We ran PBEsol on Ag2NiSn (Pmn21) and found that its average DOS within approximately ±0.2 eV of the Fermi level is 0.466 states/eV per atom. We ran PBEsol on orthorhombic PbVCSn (#25) (P = 10 GPa) and found that its average DOS within approximately ±0.2 eV of the Fermi level is 0.567 states/eV per atom. When TiS (P63/mmc) (+1.6% uniaxial strain along [0001]) is calculated with r2SCAN, the average DOS within approximately ±0.2 eV of the Fermi level is 0.470 states/eV per atom. We ran SCAN on TiTaWSi6 (P2) (-3% uniaxial strain along [001]) and found that its average DOS within approximately ±0.2 eV of the Fermi level is 0.313 states/eV per atom.